Q: What does r2SCAN meta-GGA give for the (112̄0) facet of CoNiGe₂Si₂ (R3m, No. 160) (film 3.9 angstroms in thickness)?
A: The N(E) within ~0.2 eV of E_F is 0.450 states/eV per atom.

Q: What does vdW-DF-C09 give for the (101̄0) facet of HfZr₂N₃ (P3̄m1, No. 164) (film 11.1 angstroms in thickness)?
A: The N(E) within ~0.2 eV of E_F is 0.383 states/eV per atom.

Task: estimate the r²SCAN+D4 result for the (110) surface of LiIn (Pm-3m) (9.4 Å film) (remark: doubtful).
Answer: N(E) within ~0.2 eV of E_F 0.256 states/eV per atom

Task: estimate the DFT-LDA result for a slab model of the (111) surface of Sc₃Al (approx. thickness 10 Å, Zr instead of the outermost Sc).
Answer: N(E) within ~0.2 eV of E_F 1.368 states/eV per atom